- PtAl2 in Fm-3m: DFT-r2SCAN average Bader charge of Pt -4.03 e, average Bader charge of Al 2.02 e